crystal & space group & system & method & remark & result \\
\hline
α-cristobalite SiO2(101) with 4.9 single silanols per nm² & - & band of the O-H stretch of hydrogen-bonded OH bonded to Si (one mode per cell) at the reacting site after the step Hf-O-H* + SiMe3(NMe2) → Hf-O-SiMe3* + HNMe2 (earlier: HfCl4 binds at O-H and loses Cl as HCl, then H2O replaces the grafted group's Cl with OH, releasing HCl (three times)), 1.6 nm² cell & r²SCAN+rVV10 & not checked against measurements; the product may have lower forms & IR intensity per cell with the field normal to the surface 150 km/mol \\
initially bare anatase TiO2(001), after replacing 7.0 O per nm² by 2 Cl each & - & 1.28 nm² cell & r²SCAN+rVV10 & a rebuilt layer, which a real surface needn't reach; from a provisional projection; the starting surface has a lower form & avg. ICOHP(Ti–O) before modification (intact back bonds, lifted surface Ti bound to 3 added Cl) -2.69 eV; ICOHP on the modified surface averaged over the intact backbonds to O neighbors of a raised surface Ti bearing 3 added Cl -6.35 eV \\
O monovacancy near the interface of Al$_2$O$_3$-capped, As-terminated In$_{0.5}$Ga$_{0.5}$As(001) & - & 1.8 Å into the amorphous Al2O3 from interface 1, the upper As-terminated (001) face of In0.5Ga0.5As against Al2O3, total charge +2, reaction: H in the O vacancy + H on a nearby anion → the vacancy + H2 & r2SCAN meta-GGA & one path at one site in one model; the H2 is bound to the site; the reactants have a lower arrangement; not checked against measurements & forward energy barrier 0.54 eV; ΔE$_{rxn}$ 0.22 eV \\
Si$_2$N$_2$O in the amorphous state & - & reaction Si-N + HCl → Si-Cl + H-N of one molecule with one Si-N bond, at one 1.73 Å bond picked for a low transition state, with the attacked Si bonded to 1 O and 3 N, and the leaving N to 3 Si at angles of 93° and 156° to the bond, in the product & r²SCAN+rVV10 & a learned potential made the glass; the attacked bond doesn't fully break & atoms-in-molecules (AIM) charge on the Si undergoing attack 3.08 e; leaving N Bader charge -2.05 e; q$_{Bader}$(Cl of the molecule) -0.78 e; Bader charge on the transferred H atom 0.48 e \\
layer of atomically adsorbed N on the Si-terminated TaSi$_2$(10$\bar{1}$2) face & - & 4.9 N atoms/nm² & BEEF-vdW on rescaled rev-vdW-DF2 geometries & the same calculation in rev-vdW-DF2 missed its lab check on pure metals & average adsorption energy per N atom relative to NH$_3$(g) − 3/2 H$_2$(g), negative if exothermic -0.16 eV \\
amorphous mixed oxide of indium, gallium and zinc in the atomic proportions 5:1:6 & - & Zn atom (bonded to 4 O; 3.32 Å from the defect) (the higher in coupling of 2 such) at an O vacancy holding one H (charge -1; as H on metal; the missing O was bonded to 2 In and 1 Ga; nearest metals Ga at 1.6 Å, In at 1.7 Å, In at 2.4 Å, Zn at 3.3 Å and Zn at 3.7 Å) & LAK on r²SCAN geometries & such values missed their lab check; a learned potential made the glass; it may ionize in a larger cell; metals trap two of the electrons, and in HSE06 such forms are almost never as stable as charge +1 & QCC C_Q for Zn-67 30.0 MHz \\
fcc-Ir bicrystal with interstitial C at the asymmetric Σ27 (1 $\bar{4}$ 1)/($\bar{1}$1 $\bar{4}$ 5) interface, 35.4° misorientation & - & site ranked 2 of 148 from the most stable by a learned potential, 1.06 solute atoms per nm² & r2SCAN meta-GGA & not checked against measurements & solute segregation energy with respect to the most stable solute site in bulk Ir (negative for attraction) -2.52 eV \\
W(NtBu)2(NMe2)2 adsorbed on hydroxylated rutile SnO2(110), with 4.7 terminal OH and 4.7 bridging OH per nm² & - & coverage 0.58 per nm², intact & HSE06-D3//r²SCAN+rVV10 & not checked against measurements; the gap nearly closes, so it's sensitive to the cell and method; depends on the slab's thickness; at best metastable, as a reacted form is lower in r2SCAN+rVV10 & adsorption energy (negative if bound) -1.00 eV \\
MoS$_2$ (2H polytype, P63/mmc) containing 7.7×10²⁰ N atoms per cm³ on 2.08% of its S lattice sites & - & bulk layered crystal, periodic array of neutral dopants, at the undoped r2SCAN+rVV10 lattice, no spin-orbit coupling & r²SCAN on r²SCAN+rVV10 geometries & not checked against measurements & doping-induced valence band edge shift (aligned at the host cores) 0.162 eV; spectral weight retained by the valence band edge 80 %; N share of the VB edge 5.1 %; ΔE$_C$ on doping (host-core aligned) 0.059 eV; spectral weight retained by the conduction band edge 94 %; N character at the bottom of the conduction band 0.3 % \\
bare wurtzite ZnO(10-10) & - & reaction NH3 → NH2* + H* (dissociative adsorption), 1.34 nm² cell & r²SCAN+rVV10 & this method missed its lab check on barriers & barrier height ΔE‡ referenced to the adsorbed reactant state 0.92 eV; transition-state energy relative to the separated reactants -0.57 eV; barrier ΔE‡ to the back reaction 0.08 eV \\
a-InGaO (In:Ga = 1:1) & - & In atom (bonded to 5 O; to 6 O without the defect; 3.44 Å from the defect) at an O vacancy with one H 3.4 Å away (charge -1; as H on metal; the missing O was bonded to 3 In and 1 Ga; the metals nearest to the vacant site are In at 1.5 Å, In at 2.0 Å, Ga at 2.2 Å, In at 3.3 Å and Ga at 3.6 Å) & HSE06 on r²SCAN geometries & such values missed their lab check, which had only other elements; a learned potential made the glass; metals trap two of the electrons, and in HSE06 such forms are almost never as stable as charge +1 & C_Q(¹¹⁵In) 328 MHz \\
aqueous conversion of [Y(C2HO4)(H2O)6]²⁺ (square antiprismatic, singlet, ligand bound by 2 carboxyl O, protonated at carboxyl O) to [Y(C2HO4)(H2O)8]²⁺ (capped square antiprismatic, singlet, ligand bound by 1 carboxyl O, protonated at carboxyl O) & - & balanced by liquid water; ligand, in any protonation state: oxalate & ωB97M-V/SMD//B3LYP-D4 with no outer waters & not checked against measurements & standard Gibbs energy difference (products − reactants) at 25 °C 25.6 kJ/mol \\
Ge(111), with one H on each top Ge atom & - & etch step (*Ge)3GeH + MeOH(g) → (*Ge)3Ge(OCH3) + H2(g) (MeOH replacing H), 1.25 nm² cell & r²SCAN+rVV10 & - & ΔZPE‡ (relative to the adsorbed state) -0.14 eV; ZPE(TS) − ZPE(separated reactants) -0.11 eV; ZPE correction to the reactant adsorption energy 0.03 eV; zero-point vibrational energy (ZPVE) correction to the reaction energy, with reactants and products at infinite separation -0.19 eV \\
B1 magnesium oxide & - & Sc$_{\mathrm{Mg}}$-Vac$_{\mathrm{Mg}}$ associate, charge +1, spin 1, about C2v symmetry, nucleus: Mg with 6 O at 2.06 to 2.12 Å, 2.12 Å from the atom with the most spin & DD-PBE0 on HSE06 geometries & HSE06, which gave the structure, may spread the hole too far; the isotropic part lacks core polarization & ²⁵Mg isotropic hyperfine coupling constant 1.92 MHz; ²⁵Mg axial hyperfine parameter b (A∥ = a + 2b) 0.11 MHz \\
Ru (ruthenium) & P6$_3$/mmc & Mn_Ru + O_i defect complex, 96-site supercell & RPBE on rescaled r²SCAN geometries & not checked against measurements; the functionals find different magnetic states; only an order of magnitude, with no vibrational entropy & equilibrium log₁₀[c$_{pair}$/(c$_1$ c$_2$)] in dilute solution at 100 °C (c$_1$ and c$_2$ for unpaired atoms, all concentrations per host atom) 12.6; equilibrium log₁₀[c$_{pair}$/(c$_1$ c$_2$)] in dilute solution at 400 °C (c$_1$ and c$_2$ for unpaired atoms, all concentrations per host atom) 7.0 \\
cubic gallium arsenide & - & Be$_{\mathrm{Ga}}$-Vac$_{\mathrm{As}}$ associate, net spin 0 μB at charge 0 and 1 μB at charge -1, in a metastable form at charge 0 & DD-r²SCAN & one charge is never the lowest (negative U); other motions may carry the capture; such barriers missed their lab check, and real ones can be far lower & E$_b$ (Marcus), hole capture, q = -1 0.21 eV \\
a-HfO$_2$ (6.7 OH/nm²) & - & F atom (bonded to Ta, and to Hf of the surface; F-Ta 2.05 Å, F-surface Hf 2.15 Å) of intact adsorbed TaF5, coverage 0.84 per nm² & r²SCAN ΔSCF on r²SCAN+rVV10 geometries & its lab check passed, but had no case like this; one small patch, and a learned potential made the glass & F 1s core-level binding energy (CLBE, from the surface's pre-adsorption vacuum level, aligned to one measured peak) 690.41 eV \\
gas-phase ligand exchange Ni(acac)2 + Si2H6 → NiH(acac) + CH3C(O)CHC(CH3)OSiH2SiH3 & - & acac: acetylacetonate & ωB97X-D3(BJ) & - & r_Ni–H (new bond in product 1) 1.53 Å; Mayer bond order of the new Ni-H bond in the first product 0.98; Hirshfeld partial charge on the Ni atom of the first product 0.32 e; Si-O bond length in the second product (bond formed by the reaction) 1.70 Å; Mayer bond order of the new Si-O bond in the second product 1.09; Hirshfeld net atomic charge on the silicon atom at the site of reaction in the second product 0.28 e \\
W2C & P-31m & interstitial N, another low site, N takes a site of C and pushes that atom out, N next to 6 W and 1 C, host C displaced off the lattice sites, 0.23 Å from the nearest ideal C site & r2SCAN meta-GGA & rough, from a coarse k-mesh & V$_{rel}$ 4.5 Å^3 \\
bond cleavage in SiCl$_3$N(CH$_3$)$_2$* to yield N(CH$_3$)$_2$* and SiCl$_3$* on the Si-terminated HfSi(210) slab (bulk cell with b < c < a) & - & - & RPBE//rev-vdW-DF2 & not checked against measurements & reaction energy for separately adsorbed reactants and products -1.24 eV \\
amorphous mixed oxide of indium, gallium and zinc in the atomic proportions 3:1:1 & - & In atom (bonded to 5 O at 2.06 to 2.23 Å), defect-free, quenched sample 8 & r²SCAN with semicore states & such values missed their lab check, which had only other elements; a learned potential made the glass & C_Q(¹¹⁵In) 259 MHz \\
ZrSiO4 & I41/amd & Be on Zr's site & HSE06 hybrid DFT & a charge may not be stable; the host's gap may be too narrow & (+2/+3) thermodynamic transition level above the valence band edge 0.22 eV; (+2/+3) thermodynamic transition level below the conduction band edge 6.24 eV \\
V_O–F complex near the a-Al$_2$O$_3$/a-InGaZnO$_4$ interface & - & 2.5 Å into the amorphous InGaZnO4 from interface 2 & HSE06 hybrid DFT & one site in one model; a nearby site is lower; a lower state of another sort isn't counted; a lower structure may be missing; not checked against measurements & E$_{bind}$ (> 0 if bound) relative to interstitial F 6.3 Å into amorphous InGaZnO$_4$, E$_F$ at VBM (a-InGaZnO$_4$) 1.77 eV \\
NiSi (nickel monosilicide) & Pnma & tin atoms randomly occupying silicon lattice sites, 6.2 per 100 lattice sites, or 12% of the Si sites & LDA on PBEsol geometries & - & electronic density of states at the Fermi energy, N(E$_F$) 0.27 states/(eV atom) \\